First-principles data

crystal; symmetry; system; theory; remark; result; lab value
orthorhombic PbF₂; P2₁2₁2₁, no. 19; applied [100]–[010] shear of +6.75%; B3LYP; -; calculated band gap 5.80 eV; unstrained PbF2 (phase not stated): band gap 5.8 eV (300 K)
rammelsbergite (NiAs₂); Pnnm, no. 58; +0.8% (001) biaxial strain; PBEsol; -; "longest center-to-vertex distance in the Ni coordination polyhedron 2.378 Å; lattice strain Δd/d_0 of the (001) planes -0.827 %"; -
Li2CoGeO4; P2/m; +2% uniaxial strain along [010]; PBEsol; doubtful; density of states N(E) averaged over approximately E_F ± 0.2 eV 0.377 states/eV per atom; -
trigonal Ta₂O₃Se; P3m1, no. 156; -; LDA; -; density of states at the Fermi level 1.345 states/eV per atom; -
cubic Bi₂Na; Fd3̄m, no. 227; -; AM05+SOC; doubtful: the k-mesh, or the interpolation on it, may be too coarse; density of states N(E) averaged over approximately E_F ± 0.2 eV 0.516 states/eV per atom; -
TiSSe; P3m1; -; optB88-vdW; -; "density of states N(E) averaged over approximately E_F ± 0.2 eV 0.194 states/eV per atom; Fermi-surface average of v_F 3.136 10⁵ m/s; G_VRH 26.32 GPa; E_Hill 64.67 GPa; c11 125.9 GPa; c12 28.78 GPa"; -
chalcopyrite ZnGeP₂; -; -; PBE; doubtful; CBM effective mass 0.22 m₀; -
orthorhombic TaScMg₂; Pmm2, no. 25; +1.6% (001) biaxial strain; LDA; -; average volume per atom 19.7 A^3/atom; -
monoclinic HfMgK₂O₄; C2/m, no. 12; uniaxial strain ∥ [001]: -1%; PBE0@PBE; -; calculated band gap 6.32 eV; -
TaS₂; -; sheet; PBEsol; -; "mean nearest-neighbour (NN) spacing 2.460 Å; vertical height h between the lowest and highest atoms 3.069 Å; lattice parameter a 3.331 Å; mean distance between the tantalum site and the 6 closest atoms 2.460 Å"; -
orthorhombic Ga₄P₂AsSb; Pmm2, no. 25; +2% (100) biaxial strain; PBE; -; "strain energy E_s 7.196 meV atom⁻¹; mean biaxial stress (tension positive) 2.463 GPa"; -
trigonal V₂TaCN₂; P3m1, no. 156; -; MACE-MPA-0 (machine-learned potential); without LO-TO splitting; highest phonon wavenumber at q = 0 (without LO–TO splitting) 485 cm⁻¹; -